Calculated properties

Q: What does r2SCAN give for Sc₅SnBi₄ [#87]?
A: The lattice parameter a is 9.470 Å, the cell parameter along the c axis is 5.988 Å, the mass density is 7.295 g/cm³, the mean nearest-neighbour (NN) spacing is 2.969 Å and the shortest interatomic distance d_min is 2.943 Å.

Q: What does r2SCAN+D3(BJ) give for TiNbTe [#129]?
A: The lattice parameter a is 3.460 Å, the cell parameter along the c axis is 10.51 Å, the mass density is 7.084 g/cm³, the mean nearest-neighbour (NN) spacing is 2.825 Å and the average distance d_avg from Nb to the 14 nearest atoms is 3.069 Å.

Task: estimate the r2SCAN result for O replacing N (site 8 of 8) in YScN₂ [#160] (on 1 of 24 sublattice sites).
Answer: lattice parameter a 3.323 Å, cell parameter along the c axis 65.11 Å, mean distance between the dopant and its 6 nearest neighbours 2.398 Å and per-atom volume change ΔV/V0 -0.244 %

Task: estimate the r2SCAN result for Ag replacing Ni in nickel diphosphide [#58] (with 25% silver).
Answer: lattice parameter a 4.456 Å, cell parameter along the b axis 5.588 Å, cell parameter along the c axis 3.573 Å, mean distance between the dopant and its 6 nearest neighbours 2.463 Å and per-atom volume change ΔV/V0 8.090 %